{"formula": "cubic Mg1 N1 Zr3", "sg": "Pm-3m", "xc": "DFT-LDA", "bulk modulus [GPa]": 144}
{"formula": "tetragonal Ag1 H2 K1 Rb4 Te2", "sg": "I4/mmm", "xc": "DFT (PBEsol)", "bulk modulus [GPa]": 17}
{"formula": "Zn2OS", "sg": "I-42d", "xc": "DFT (PBEsol)", "bulk modulus [GPa]": 106}
{"formula": "rhombohedral S1 Sc2 Si1", "sg": "R-3m", "xc": "DFT (PBEsol)", "bulk modulus [GPa]": 90}
{"formula": "hexagonal Cu1 Ni1 Si1 Sr1", "sg": "P6_3mc", "xc": "PET-OMat-S (machine-learned potential)", "bulk modulus [GPa]": 70}
{"formula": "tetragonal Bi1 Br1 Ca4 S1 Te1", "sg": "I-4m2", "xc": "DFT (PBEsol)", "bulk modulus [GPa]": 39}
{"formula": "Ba4SiGe", "sg": "R-3m", "xc": "PET-OMAD-S (machine-learned potential)", "bulk modulus [GPa]": 17}
{"formula": "Ca3PN3", "sg": "P4/mmm", "xc": "DFT (PBEsol)", "bulk modulus [GPa]": 83}
{"formula": "Ba2TaNbO7", "sg": "Cm", "xc": "MACE-MPA-0+D3(BJ) (machine-learned potential)", "bulk modulus [GPa]": 51}
{"formula": "hexagonal Au1 Co1 Ta1", "sg": "P6_3/mmc", "xc": "MACE-MPA-0 (machine-learned potential)", "bulk modulus [GPa]": 229}
{"formula": "cubic Au1 Cr1 Zr2", "sg": "Fm-3m", "xc": "HSE12s", "remark": "doubtful: a missing or small moment may come from starting with too little spin, or none", "bulk modulus [GPa]": 144}
{"formula": "monoclinic Ca1 S2 Se3 Sr4", "sg": "Cm", "xc": "PET-OMat-S (machine-learned potential)", "bulk modulus [GPa]": 45}
{"formula": "monoclinic Nb1 O4 Y1", "sg": "P2/c", "xc": "r2SCAN meta-GGA", "bulk modulus [GPa]": 162}
{"formula": "TiNbAl4", "sg": "F-43m", "xc": "rev-vdW-DF2", "bulk modulus [GPa]": 126}
{"formula": "cubic CdF2", "xc": "AFQMC", "bulk modulus [GPa]": 129, "measured": "bulk modulus 105.4 GPa (adiabatic)"}
{"formula": "rhombohedral Cd3 S1 Te3 Zn1", "sg": "R3m", "xc": "PET-OMat-S (machine-learned potential)", "bulk modulus [GPa]": 40}